Calculated properties

According to PBEsol, polar Pca2₁ HfO2 containing Ca on 3.12% of cation sites together with compensating O-site vacancies on 1.56% of O sites ((001) film with εxx = εyy = -3% in the film plane, one Hf31CaO63 SQS supercell, homogeneous reversal via space group Pbcm, O atoms traversing the cation planes) (remark: the same calculation in r2SCAN+rVV10 missed its lab check; real films switch at far lower fields) has an intrinsic coercive field from the maximum slope of the switching path, forward of 21.5 MV/cm and a backward intrinsic coercive field (maximum-slope estimate from the switching path) of 20.5 MV/cm.

At the LDA level, Ga-doped wurtzite Al0.67Sc0.33N with Ga on 16.7% of cation sites (biaxially strained (+1%) (0001) film, single Al24Sc16Ga8N48 SQS, coherent polarization reversal through the layered hexagonal phase) (remark: the same calculation in r2SCAN+rVV10 missed its lab check; real films switch at far lower fields) shows an intrinsic coercive field from the maximum slope of the switching path, forward of 17.1 MV/cm and a backward intrinsic coercive field (maximum-slope estimate from the switching path) of 17.1 MV/cm.

At the r²SCAN+rVV10 level, Sn-doped polar orthorhombic ZrO2 (Pca2₁) with Sn on 12.5% of cation sites (no applied stress, one quasirandom Zr28Sn4O64 supercell, single-domain homogeneous reversal, Pbcm-mediated, O crossing from one side of the cation planes to the other) (remark: this method missed its lab check; real films switch at far lower fields) shows an intrinsic coercive field from the maximum slope of the switching path, forward of 12.9 MV/cm and a backward intrinsic coercive field (maximum-slope estimate from the switching path) of 13.0 MV/cm.

According to PBEsol, HfO2 in space group Pca2₁ (No. 29) ((001)-oriented layer strained biaxially by +2%, whole-crystal polarization flip where former spacer layers turn polar and former polar layers turn into spacers) (remark: the same calculation in r2SCAN+rVV10 missed its lab check; real films switch at far lower fields) has an intrinsic coercive field from the maximum slope of the switching path, forward of 46.1 MV/cm and a backward intrinsic coercive field (maximum-slope estimate from the switching path) of 25.3 MV/cm.

According to r2SCAN, cation–anion codoped Pca2₁ ZrO2 (Ta on 12.5% of cation sites, N on 6.25% of anion sites) (σ = 0, one Zr28Ta4O60N4 SQS supercell, coherent polarization reversal with polar/spacer layer exchange) (remark: the same calculation in r2SCAN+rVV10 missed its lab check; another path to the same state is lower; real films switch at far lower fields) has an intrinsic coercive field from the maximum slope of the switching path, forward of 9.7 MV/cm and a backward intrinsic coercive field (maximum-slope estimate from the switching path) of 6.3 MV/cm.

At the PBEsol level, Yb-doped wurtzite GaN with Yb on 25% of cation sites (zero stress, single Ga36Yb12N48 SQS, homogeneous polarization switching via the nonpolar h-BN-like phase) (remark: the same calculation in r2SCAN+rVV10 missed its lab check; real films switch at far lower fields) shows an intrinsic coercive field from the maximum slope of the switching path, forward of 25.6 MV/cm and a backward intrinsic coercive field (maximum-slope estimate from the switching path) of 24.6 MV/cm.

At the r2SCAN level, La-doped wurtzite AlN with La on 16.7% of cation sites, filling adjacent (0001) planes one after another (homogeneous ferroelectric switching via the layered hexagonal (h-BN-like) state, Al40La8N48 supercell, zero external stress) (remark: the same calculation in r2SCAN+rVV10 missed its lab check; real films switch at far lower fields) shows an intrinsic coercive field from the maximum slope of the switching path, forward of 35.7 MV/cm and a backward intrinsic coercive field (maximum-slope estimate from the switching path) of 35.8 MV/cm.

At the r2SCAN level, cation–anion codoped Pca2₁ HfO2 (Sc on 6.25% of cation sites, F on 3.12% of anion sites) (no applied stress, one quasirandom Hf30Sc2O62F2 supercell, single-domain homogeneous reversal, Pbcm-mediated, O crossing from one side of the cation planes to the other) (remark: the same calculation in r2SCAN+rVV10 missed its lab check; real films switch at far lower fields) shows an intrinsic coercive field from the maximum slope of the switching path, forward of 17.8 MV/cm and a backward intrinsic coercive field (maximum-slope estimate from the switching path) of 17.7 MV/cm.

At the PBEsol level, La-doped wurtzite GaN with La on 8.33% of cation sites (biaxially strained (-1%) (0001) film, single Ga44La4N48 SQS, coherent polarization reversal through the layered hexagonal phase) (remark: the same calculation in r2SCAN+rVV10 missed its lab check; real films switch at far lower fields) shows an intrinsic coercive field from the maximum slope of the switching path, forward of 43.8 MV/cm and a backward intrinsic coercive field (maximum-slope estimate from the switching path) of 44.7 MV/cm.

At the r²SCAN+rVV10 level, B-doped wurtzite Al0.67Sc0.33N with B on 4.17% of cation sites (zero stress, single Al30Sc16B2N48 SQS, homogeneous polarization switching via the nonpolar h-BN-like phase) (remark: this method missed its lab check; real films switch at far lower fields) shows an intrinsic coercive field from the maximum slope of the switching path, forward of 16.2 MV/cm and a backward intrinsic coercive field (maximum-slope estimate from the switching path) of 15.6 MV/cm.

At the PBEsol level, wurtzite AlN with Mg on 8.33% of the cation sites and Ta on 4.17% of the cation sites (stress-free, one quasi-random Al42Mg4Ta2N48 cell, uniform polarization reversal through the layered hexagonal structure) (remark: the same calculation in r2SCAN+rVV10 missed its lab check; real films switch at far lower fields) shows an intrinsic coercive field from the maximum slope of the switching path, forward of 20.5 MV/cm and a backward intrinsic coercive field (maximum-slope estimate from the switching path) of 21.2 MV/cm.

At the LDA level, polar orthorhombic (Pca21) ZrO2 with Ba on 3.12% of the cation sites and compensating vacancies on 1.56% of the O sites ((001) film at -1% biaxial strain, one quasi-random Zr31BaO63 cell, uniform polarization reversal with oxygen crossing the cation planes, through Pbcm) (remark: the same calculation in r2SCAN+rVV10 missed its lab check; real films switch at far lower fields) shows an intrinsic coercive field from the maximum slope of the switching path, forward of 19.5 MV/cm and a backward intrinsic coercive field (maximum-slope estimate from the switching path) of 16.6 MV/cm.